ωB97M-V//PBE0-D3(BJ) predicts that the gas-phase reaction Ti(iBu)4 → Ti(iBu)3 + iBu has an enthalpy of bond dissociation at 298 K of 248.5 kJ/mol, a reaction free energy at 298 K and 1 bar of 186 kJ/mol, a reaction free energy at 500 K and 1 bar of 141 kJ/mol and a reaction free energy at 700 K and 1 bar of 96 kJ/mol.

ωB97M(2)//PBE0-D3(BJ) gives the gas-phase reaction TeHCl → TeH + Cl (remark: spin-orbit coupling is treated only roughly) an enthalpy of bond dissociation at 298 K of 244.0 kJ/mol.

ωB97M-V//PBE0-D3(BJ) predicts that the gas-phase reaction AlMe2Cl → AlMeCl + Me (remark: not checked against measurements) has an enthalpy of bond dissociation at 298 K of 356.0 kJ/mol, a reaction free energy at 298 K and 1 bar of 311 kJ/mol, a reaction free energy at 500 K and 1 bar of 279 kJ/mol and a reaction free energy at 700 K and 1 bar of 248 kJ/mol.

r2SCAN-D4//PBE0-D3(BJ) predicts that the gas-phase reaction FeCp(SiH3)(CO)2 → FeCp(CO)2 + SiH3 (remark: not checked against measurements) has an enthalpy of bond dissociation at 298 K of 246.4 kJ/mol.

ωB97M-V//PBE0-D3(BJ) gives the gas-phase reaction LaBr2 → LaBr + Br (remark: not checked against measurements; spin-contaminated; a ground state's spin is unsure) an enthalpy of bond dissociation at 298 K of 435.0 kJ/mol, a reaction free energy at 298 K and 1 bar of 404 kJ/mol, a reaction free energy at 500 K and 1 bar of 381 kJ/mol and a reaction free energy at 700 K and 1 bar of 359 kJ/mol.

ωB97M(2)//PBE0-D3(BJ) gives the gas-phase reaction BMe2(NH2) → BMe(NH2) + Me (remark: not checked against measurements) an enthalpy of bond dissociation at 298 K of 439.6 kJ/mol.

ωB97M(2)//PBE0-D3(BJ) predicts that the gas-phase reaction AsMe2(NMe2) → AsMe2 + NMe2 (remark: not checked against measurements) has an enthalpy of bond dissociation at 298 K of 249.7 kJ/mol.

PBE0-D3(BJ) predicts that the gas-phase reaction HfCl3(SMe) → HfCl3 + SMe (remark: not checked against measurements) has an enthalpy of bond dissociation at 298 K of 364.6 kJ/mol and a ΔS_rxn at 298 K and 1 bar of 158 J/(mol K).